Simulation summary

We ran HSE on H_i point defect near the interface of a-HfO2 on a-SiO2 (within amorphous HfO2, 4.0 Å off interface 2, attached to 1 O in charge state q = +1, to 3 Hf in charge state q = -1, electron chemical potential at the VBM of a-HfO2, H2 molecules as reference) (remark: one site in one model; not checked against measurements) and found that its ΔHf (q = +1) is -3.31 eV.

We ran BEEF-vdW on rescaled rev-vdW-DF2 geometries on one hydrogen atom incorporated on the aluminum sublattice of IrAl at 2.2 Å below the Al/Ir-terminated (110) face (H sits at the side of the vacancy, whose formation is included) (remark: the same calculation in rev-vdW-DF2 missed its lab check on pure metals) and found that its substitution energy (H taken from gaseous ½ H2, Al returned to solid Al) is 2.97 eV and its ΔE_seg (this site minus the equivalent site at 4.4 Å depth) is 0.06 eV.

We ran harmonic transition-state theory on RPBE//rev-vdW-DF2 on the reaction Al(CH3CH(CH3)O)(C2H5)* → Al(CH3CH(CH3)O)* + C2H5* on Al-terminated γ-TiAl(110) and found that its log10(kf/s⁻¹) at 200 °C is 5.7, its log10(kf/s⁻¹) at 300 °C is 7.0, its log10(kf/s⁻¹) at 400 °C is 7.9 and its log₁₀(k_−1/s⁻¹), reverse step, per site with θ = 1 for each reacting adsorbate, T = 300 °C is 10.8.

When the band of the Si-O stretch of OH bonded to Si (mixed with the motion of the slab's own bonds; Si-O stretch of O bonded to Hf and Si; one mode per cell) at the reacting site before the step O-H* + (O)2HfCl2* → (O)3HfCl* + HCl (earlier: HfCl4 binds at O-H and loses Cl as HCl, then the grafted group loses Cl as HCl to another O-H) on amorphous SiO2 with 4.1 OH per nm² (1.5 nm² cell) is calculated with GGA-PBEsol (remark: one small patch, and a learned potential made the glass), the average length of the stretching bonds is 1.609 Å.

When Hf0.5Zr0.5O2:La (Pca2₁, 6.25% cation-site substitution, 1.56% of O sites vacant for charge balance) (ε_biax = -1%, (001) film, one Hf15Zr15La2O63 SQS, monodomain, axes: 1 long, 3 along P (P = 0 in fluorite)) is calculated with r²SCAN (remark: not checked against measurements), the piezoelectric constant e33 is -1.08 C/m², the piezoelectric constant e31 is -1.38 C/m², the piezoelectric constant e32 is -1.69 C/m², the piezoelectric constant e15 is -0.23 C/m² and the piezoelectric constant e24 is 0.69 C/m².

We ran LDA on r2SCAN+rVV10 geometries on a free-standing (101) film of 6 cation layers cut from tetragonal (P42/nmc) HfO2 (indexed on a 3.6 × 3.6 × 5.2 Å cell, bare, doped with 2 Lu for Hf and 1 O vacancy per 45 Å² cell, dopants in the second cation layer) (remark: not checked against measurements; the doped film is only metastable) and found that its solution energy (taking up bixbyite Lu2O3 and giving off monoclinic HfO2) is -0.589 eV per Lu and its Δ(E_vac,near − E_vac,far) on doping (faces near to and far from the dopants) is -0.93 eV.

When gaseous Sn(NHMe)4 (name: tetrakis(methylamido)tin) is calculated with ωB97M-V//ωB97X-D3(BJ), the N 2p AO contribution to the excess-electron MO (optimized anion) is 34 %, the Sn 5p AO contribution to the excess-electron MO (optimized anion) is 30 %, the Sn 5s AO contribution to the excess-electron MO (optimized anion) is 20 %, the fraction of the relaxed anion's excess-electron orbital outside the occupied free-atom shells is 5 % and the root-mean-square radius of the excess electron's orbital at the optimized anion geometry is 2.2 Å.

When ZrCl4 on AlN(0001) with the top Al atoms 75% NH2- and 25% NH3-covered (molecularly adsorbed at 1.00 per nm²) is calculated with r2SCAN+rVV10 (remark: the slab has an unscreened polarization field), the q_ads (Bader, net) is -0.25 e and the shift in the local vacuum level above the surface upon adsorption is 2.80 eV.

When the Σ79 (10 7 3)[-111] symmetric tilt grain boundary in bcc W is calculated with RPBE (remark: not checked against measurements), the work of separation (W_sep) is 4.18 J/m2.

When an O vacancy near the interface of amorphous SiO2 on amorphous InGaZnO4 (3.0 Å into the amorphous SiO2 from interface 2, at a site bonded to 2 Si) is calculated with r²SCAN (remark: one site in one model; shallow levels aren't counted), the stable charge state q for any EF in the a-InGaZnO4 gap is 2 e.

When gaseous RuMeCl3⁻ (doublet, anion of: trichloro(methyl)ruthenium) is calculated with ωB97X-D3(BJ) (remark: a ground state's spin is unsure), the minimum Hirshfeld atomic spin population ρs(Cl) is 0.03 and the maximum Hirshfeld spin population on a single Cl atom is 0.07.

When S_Si at the (111) twin boundary of MnP-type NiSi (area per solute atom of 1.14 nm²) is calculated with r²SCAN (remark: not checked against measurements; the cut leaves faces that lie above the crystal's plain ones), the Rice-Wang ΔW_sep per solute, no solute migration to a better surface site after cleavage (< 0 embrittling) is -1.38 eV, the change in ideal work of separation per area, solute remaining where cleavage leaves it is -0.19 J/m2 and the as-cleaved fracture-surface segregation energy relative to substitutional solute in bulk NiSi (negative = attractive) is -1.94 eV.

We ran one-shot HSE06 on r2SCAN+rVV10 orbitals and geometries on a freestanding (001)-oriented tetragonal ZrO2 (P42/nmc) thin film with a thickness of 6 cation layers (reference cell for hkl: 3.6 × 3.6 × 5.2 Å, adsorbate loading per face: 3 H2O per 26 Å²) (remark: the same calculation in r2SCAN+rVV10 missed its lab check; the film left that phase as it relaxed, and what it became depends on the search) and found that its ΔE per adsorbed H2O with respect to the clean film (negative when adsorption is favored) is -0.912 eV.

We ran ωB97M-V/SMD//B3LYP-D4 on splitting of Si(CH3)3–OSiH3 (a cluster mimicking low-k organosilica) at the Si–O bond by NH2O⁻ under aqueous conditions (extra explicit waters: 3, etchant: 1 M, mechanism: associative) (remark: this method missed its lab check) and found that its gas-phase ΔEel part of the activation Gibbs energy at 25 °C is -50.4 kJ mol⁻¹, its contribution of implicit solvation to the free energy of activation at 25 °C is 38.5 kJ mol⁻¹, its zero-point energy contribution to the Gibbs free energy of activation at 25 °C is 11.4 kJ mol⁻¹, its thermal enthalpy term in the activation free energy at 25 °C is -0.9 kJ mol⁻¹ and its −TΔS‡ at 25 °C is 55.3 kJ mol⁻¹.

When perovskite SrTiO3 with 4 Ca for Sr in 8 formula units (one quasi-random cell, (001) film clamped to the lattice of SrMoO3, space group Pm) is calculated with GGA-PBEsol (remark: not checked against measurements; for one orientation of the dopants), the lowest zone-center optical phonon frequency of the 40-atom cell without LO-TO splitting is 48 cm⁻¹ and the highest Γ-point optical phonon frequency (40-atom cell, without LO-TO splitting) is 803 cm⁻¹.

When the reaction N-H* + Ru(PhEt)(Et-chd) → N-Ru(Et-chd)(PhEt·H)* (Ru(PhEt)(Et-chd) = (1-ethyl-1,4-cyclohexadiene)(ethylbenzene)ruthenium) at a full inhibitor layer of acetic acid (bound by AcOH + NH2* → C2H3O2* + NH3; 4.3 per nm²) on a-Si3N4 slab terminated by NH2 (4.3 nm⁻²) and NH (4.3 nm⁻²) (simulation cell cross-section 1.16 nm²) is calculated with HSE06-D3(BJ)//r2SCAN+rVV10 (remark: not checked against measurements; crowded by its periodic images; its edge-sharing tetrahedra may be unusually reactive; one patch of a glass that a learned potential made; the slab has a lower form), the surface reaction barrier starting from the adsorbed state is 3.58 eV.

We ran CCSD(T)//ωB97X-D3(BJ) on the gas-phase dissociation SiHCl → SiCl + H (remark: not checked against measurements) and found that its bond dissociation energy (BDE) at 0 K is 3.10 eV.

When tetragonal Hf0.5Zr0.5O2 in P42/nmc with La at 12.5% and Ce at 6.25% of the cation sites and O vacancies at 3.12% of the O sites for charge neutrality (fully relaxed, single Hf13Zr13La4Ce2O62 SQS) is calculated with GGA-PBEsol (remark: not checked against measurements; the tetragonal cell is distorted, and is tetragonal only on average), the shortest lattice parameter of the pseudocubic cell is 5.165 Å, the bpc (apc ≤ bpc ≤ cpc) is 5.171 Å and the long-axis lattice parameter of the pseudocubic cell is 5.205 Å.

When Ru substituting for Mo at the (110) stacking fault in MoSi2 (I4/mmm, No. 139) (displacement vector 1/4[1-11]) is calculated with r²SCAN, the Q_Bader(Ru), site nearest the fault plane is -0.72 e, the distance between ruthenium and its closest atom, for Ru on the site nearest the fault plane is 2.585 Å, the ruthenium Bader net charge away from the fault (bulk-like site) is -0.69 e, the Ru nearest-neighbour distance far from the fault plane is 2.619 Å and the V_rel (far from the fault) is -2.0 Å^3.

We ran LAK on r2SCAN geometries on a Zn atom (neighbours O at 1.90, 1.91, 2.05 and 2.11 Å; nearest metal Ga at 2.69 Å; 1.44 Å from the defect) at an O vacancy (charge +1; the missing O was bonded to 2 Ga and 2 Zn; nearest metals Zn at 1.4 Å, Ga at 1.8 Å, Zn at 2.3 Å, Ga at 2.3 Å and Ga at 3.4 Å) in amorphous mixed oxide of indium, gallium and zinc in the atomic proportions 1:3:2 (remark: not checked against measurements; a learned potential made the glass; the isotropic part lacks core polarization; this form is never the stable one in HSE06) and found that its A_iso(⁶⁷Zn) is 47.4 MHz, its smallest-magnitude principal value of the ⁶⁷Zn hyperfine tensor is 37.0 MHz, its ⁶⁷Zn hyperfine coupling Ayy (intermediate-magnitude principal value) is 41.2 MHz and its largest-magnitude ⁶⁷Zn A-tensor principal component is 64.0 MHz.

When adsorbed Si3H8 + adsorbed F → adsorbed SiH3SiH2SiH2 + adsorbed HF on Ru/Si-terminated CsCl-type RuSi(110) is calculated with harmonic transition-state theory on rev-vdW-DF2 (remark: this method missed its lab check on barriers; an adsorbate has partly split; a lower minimum lies just before the saddle), the log10 of the forward rate constant in site⁻¹ s⁻¹ at 200 °C and unit coverages is -0.8, the log10 of the forward rate constant in site⁻¹ s⁻¹ at 300 °C and unit coverages is 1.6 and the log10 of the forward rate constant in site⁻¹ s⁻¹ at 400 °C and unit coverages is 3.3.

When CHCOH on the (0001) surface of ruthenium is calculated with rev-vdW-DF2, the d_min(C–Ru), adsorbate C to surface Ru is 2.12 Å, the C–H bond length in the adsorbate is 1.10 Å, the d(C–C) in the adsorbate is 1.44 Å, the C–O bond length in the adsorbate is 1.36 Å and the O–H bond length in the adsorbate is 0.98 Å.

When the vapor-phase conversion of WOCl4 and AlH3 into WH(O)Cl3 and AlH2Cl by exchange of ligands is calculated with ωB97M-V//ωB97X-D3(BJ) (ωB97X-V for some structures), the Eckart transmission coefficient for the highest-energy transition state at 100 °C is 1, the Eckart transmission coefficient for the highest-energy transition state at 200 °C is 1, the Eckart transmission coefficient for the highest-energy transition state at 300 °C is 1 and the Eckart transmission coefficient for the highest-energy transition state at 400 °C is 1.

When La,Ti-codoped polar orthorhombic (Pca2_1) Hf0.5Zr0.5O2 with La on 6.25% and Ti on 3.12% of the cation sites and compensating vacancies on 1.56% of the O sites (unstressed, one Zr15Hf14La2TiO63 SQS, uniform polarization inversion, SA-type oxygen displacement across the cation planes, Pbcm structure on the path) is calculated with LDA (remark: not checked against measurements), the polarization reversal barrier is 129.7 meV per formula unit, the total energy change on polarization reversal with the dopant configuration frozen is 5.2 meV per formula unit and the Ps = ΔP/2 along the c axis is 66.6 μC/cm².

We ran rev-vdW-DF2 on the reaction Rh(cyclo[C(CH2)CHCHCHCH])* → Rh* + cyclo[C(CH2)CHCHCHCH]* on Rh(211) and found that its Rh–C distance in the transition state, breaking bond is 2.44 Å, its transition-state imaginary-mode wavenumber with immobile slab atoms, sign dropped is 74 cm⁻¹, its net QTAIM charge on the adsorbate in the transition state is -0.21 e and its ZPE(TS) − ZPE(reactant state) is -0.01 eV.

When the gas-phase reaction TaCl4(OSiH3) → TaCl3(OSiH3) + Cl is calculated with PBE0-D3(BJ), the Ta-Cl bond length to the leaving ligand in the reactant is 2.334 Å, the total Wiberg-Mayer bond order to the leaving ligand is 0.89, the inverse compliance constant of the breaking bond is 208 N/m, the Bader fragment charge of the leaving ligand before dissociation is -0.58 e and the bond snapping energy (electronic, unrelaxed fragments) is 454 kJ mol⁻¹.

We ran r2SCAN+rVV10 on wurtzite AlN with Lu on 16.7% of the cation sites ((0001) film at -3% biaxial strain, one quasi-random Al40Lu8N48 cell) and found that its mean qB(Al) is 2.50 e, its mean qB(Lu) is 1.91 e and its mean qB(N) is -2.40 e.

We ran r2SCAN+rVV10 on the band of the bend of OH bonded to two Hf (the lower in wavenumber of 2 such; 2 modes per cell) at the reacting site before the step O-H* + WF6 → O-WF5* + HF on hydroxylated monoclinic HfO2(-111) slab carrying 2.3 bridging and 2.3 terminal OH groups per square nanometer (supercell cross-section 1.3 nm²) (remark: such values missed their lab check in r2SCAN+rVV10) and found that its harmonic vibrational frequency (intensity-weighted average) is 936 cm⁻¹ and its harmonic wavenumber ν̃ of the deuterated analogue (D instead of H) is 679 cm⁻¹.

We ran transition-state theory on rev-vdW-DF2//r2SCAN+rVV10 on the reaction Ru(EtCp)2 → C14H17Ru* + H* (by C-H scission; Ru(EtCp)2 = bis(ethylcyclopentadienyl)ruthenium) at a full inhibitor layer of aniline (bound by aniline → C6H6N* + ½ H2; 2.6 per nm²) on bare Mo(110) (1.54 nm² cell, gas at 10 Pa) (remark: not checked against measurements; an unconfirmed saddle; with estimated vibrations) and found that its Ea(from adsorbed state, 250 °C) in the Arrhenius rate law is 2.25 eV, its log10[k(250 °C)/s⁻¹] for the adsorbed precursor state reacting is -8.8 and its base-10 logarithm of the reactive sticking coefficient, 250 °C is -21.5.

When HfCo6Ge6 (P6/mmm, No. 191) (DFT-r2SCAN optimised crystal structure) is calculated with r2SCAN + Boltzmann transport with a constant mean free path (remark: not checked against measurements), the transverse ordinary magnetoresistance Δρ/ρ0 (three-axis mean, B × mean free path = 100 T·nm) is 1.8 %, the transverse ordinary magnetoresistance Δρ/ρ0 (three-axis mean, B × mean free path = 1000 T·nm) is 45 %, the orbital Δρ/ρ (B ∥ I, three-axis average, Bℓ = 100 T nm) is 0.61 % and the orbital Δρ/ρ (B ∥ I, three-axis average, Bℓ = 1000 T nm) is 14 %.

When H interstitial in amorphous In-Ga-Zn-O (In:Ga:Zn = 2:3:1) (site average, O bonded to 1×Ga + 2×Zn) is calculated with r²SCAN (remark: a learned potential made the glass; not checked against measurements), the energy relative to the mean O site, charge state +1 is -0.31 eV.

We ran rev-vdW-DF2 on C2H2(ads) on Mo5Si3(110) with Si termination (remark: this method missed its lab check on binding energies) and found that its harmonic ΔG_ads at 200 °C, 10 Pa is -1.42 eV, its harmonic ΔG_ads at 300 °C, 10 Pa is -1.15 eV and its harmonic ΔG_ads at 400 °C, 10 Pa is -0.89 eV.